Computed values

Formula  Space group  Case  Method  Remark  net magnetization [Bohr magnetons per atom]
Re1 S1 Te3 V1  P3m1  on the lattice of WReSTe3  PBE+D3(BJ)  -  0.06
Ta3Ti3C4  P3m1  -  GGA-PBEsol  -  0.03
MnPbO3  R-3c  at 2.5 GPa  RPBE  -  0.60
Mn9 Sb8 Zn7  Fm-3m  -  GGA-PBE  -  0.73
Al1 La2 O6 Ru1  P4/mmm  -  GGA-PBE  -  0.06
alpha-Sr2VO4  I4/mmm  +0.75% biaxial strain in the (110) plane  GGA-PBEsol  -  0.12
V2Mo2SSe7  P3m1  -  GGA-PBE  -  0.14
H2FeO2  P-3m1  -  rev-vdW-DF2  -  0.80
Gd1 Pt3  Pm-3m  -  PBEsol+U  -  1.76
Mo1 S4 V1  P-6m2  at 0.5 GPa  rev-vdW-DF2  -  0.12
NdCrO3  Pm-3m  -  r2SCAN+rVV10  not the ground state  1.20
Co1 Ru1  Cmmm  -  GGA-PBE  -  1.24
Mn2 P2 Pt1 Ru1  Pmn21  -  optB88-vdW  -  1.00
ilmenite-type MnSnO3  R-3  -3% biaxial strain in the (0001) plane  LDA  -  0.00
MnSe (manganese monoselenide)  F-43m  spins alternating (001) planes  LDA  -  0.00
B4 Gd1 W1  Pbam  -  PBE+U  -  1.17